a free-standing (011) film of 12 cation layers cut from polar orthorhombic (Pca21) ZrO2, polar axis c, with 1 × (F⁻ added on the positive face and O replaced by F on the negative face) per 38 Å² cell
functional: LDA on r²SCAN+rVV10 geometries
remark: not checked against measurements; the bare film is only metastable
ΔE per added surface charge pair vs. the bare slab (HF consumed, H2O released, ΔE < 0 is favorable): -4.763 eV

isolated slab with 6 metal-atom layers built from bulk ferroelectric Pca21 HfO2 in the (001) orientation, polar axis along c, uptake of 1 H2O per face per 26 Å² cell, face polarity as cut
functional: one-shot HSE06 on r²SCAN+rVV10 orbitals and geometries
remark: the same calculation in r2SCAN+rVV10 missed its lab check; the film left that phase as it relaxed, and what it became depends on the search; rough, as the bare film leaves this phase
[E(slab + n H2O) − E(bare slab) − n E(H2O)]/n: -1.582 eV